First-principles data

| crystal | space group | system | method | result |
|---|---|---|---|---|
| MoNi5Al4 | P4/mmm, tetragonal | ε_biax = +0.5% in the (001) plane | MVS | density of states within about 0.2 eV of the Fermi level 0.605 states/eV per atom |
| MgCo4Zn3 | P4/mmm | - | optB86b-vdW | density of states within about 0.2 eV of the Fermi level 1.519 states/eV per atom; spin polarisation near the Fermi level -77.26 %; largest spin moment on one atom 1.175 μB |
| Zr2CoNiPb2 | P-4m2, tetragonal | - | PBEsol+SOC | density of states within about 0.2 eV of the Fermi level 1.041 states/eV per atom; largest spin moment on one atom 0.531 μB; largest orbital moment on one atom, in size 0.038 μB |
| Mg2Ge2Se3Te3 | Cm | - | rev-vdW-DF2 | density of states within about 0.2 eV of the Fermi level 0.158 states/eV per atom |
| Fe2Rh3Pt2 | C2/m | on the lattice of Ir2Rh3Pt2 | r2SCAN+rVV10 | density of states within about 0.2 eV of the Fermi level 0.897 states/eV per atom; spin polarisation near the Fermi level -4.21 %; largest spin moment on one atom 3.459 μB |
| Au5Al | P4/mmm, tetragonal | ε_biax = -0.8% in the (001) plane | MS0 | density of states within about 0.2 eV of the Fermi level 0.267 states/eV per atom; mean in-plane stress, positive in tension -1.321 GPa |
| CuGe4Se3Te2 | I4mm, tetragonal | - | r2SCAN+rVV10 | density of states within about 0.2 eV of the Fermi level 0.387 states/eV per atom |
| Ca2Pd2Zn | Immm, orthorhombic | strained +5.4% in shear between [010] and [100] | r2SCAN+D3(BJ) | density of states within about 0.2 eV of the Fermi level 0.392 states/eV per atom; energy relative to the unstrained cell 7.231 meV/atom; shear stress 2.148 GPa |